Computed values

Task: estimate the EAM (force field) result for PtAg2Cu3 [Pmmm] (remark: without LO-TO splitting).
Answer: highest Γ-point phonon frequency 216 cm⁻¹

Task: estimate the MACE-MPA-0 (machine-learned potential) result for InAl4P4As [Imm2] (remark: without LO-TO splitting).
Answer: highest Γ-point phonon frequency 435 cm⁻¹

Task: estimate the GGA-PBEsol result for SrIrCoB2 [I-4m2, #119] (remark: without LO-TO splitting).
Answer: highest Γ-point phonon frequency 679 cm⁻¹

Task: estimate the GGA-PBEsol result for In2GaPSb2 [P3m1, #156] (remark: without LO-TO splitting).
Answer: highest Γ-point phonon frequency 299 cm⁻¹

Task: estimate the MACE-MPA-0 (machine-learned potential) result for Pd5NiGeSi2 [Amm2] (remark: without LO-TO splitting).
Answer: highest Γ-point phonon frequency 365 cm⁻¹

Task: estimate the GGA-PBEsol result for Sc5SeS5 [C2/m, #12] (remark: without LO-TO splitting).
Answer: highest Γ-point phonon frequency 338 cm⁻¹

Task: estimate the PET-OMat-S (machine-learned potential) result for MoRh2Co [I4/mmm, #139] (remark: without LO-TO splitting).
Answer: highest Γ-point phonon frequency 221 cm⁻¹

Q: What does SevenNet-l3i5 (machine-learned potential) give for ZrRhZnIn [F-43m, #216] (remark: without LO-TO splitting)?
A: The highest Γ-point phonon frequency is 147 cm⁻¹.